Computed values

* ordered Hf0.5Zr0.5O2 (#7), C–vacancy complex (C_{O}–Vac_{O}), polar orthorhombic phase, Hf and Zr in alternate (001) planes, charge -1, spin 1/2, on the O site with 1 Hf and 2 Zr at a mean 2.11 Å and the O site with 2 Hf and 2 Zr at a mean 2.19 Å, about C1 symmetry, nucleus: Zr with 6 O at 2.11 to 2.23 Å, with the most spin: PBEsol on HSE06 geometries (remark: this charge is never the stable one; the isotropic part lacks core polarization) axial hyperfine parameter b of ⁹¹Zr (defined by A∥ = a + 2b) -16.6 MHz
* monoclinic zirconium oxide (#14), Cl on the O site (Cl_{O}), charge 0, spin 1/2, on the O site with 3 Zr at a mean 2.09 Å, about C1 symmetry, nucleus: Zr with 6 O at 2.10 to 2.27 Å and 1 Cl at 2.44 Å, with the most spin: HSE06 (remark: hardly checked against measurements for such a metal; the orbital term is left out, and may be large; the isotropic part lacks core polarization) axial hyperfine parameter b of ⁹¹Zr (defined by A∥ = a + 2b) -10.6 MHz